First-principles data

Compound, Symmetry, Method, Result
ScB₃Se₆, "R3, No. 146", "the learned potential PET-MAD, at its own relaxed structure and not DFT's", MLIP-relaxed volume 19.93 Å^3/atom; MLFF-predicted E_form after MLFF relaxation -0.413 eV/atom; energy relative to competing phases from a machine-learning potential at its own optimized geometries 242 meV/atom
Ag₂MgSiTe₄, "I-4, No. 82", hybrid DFT (HSE06), "calculated smallest direct band-gap energy E_g,dir 1.78 eV"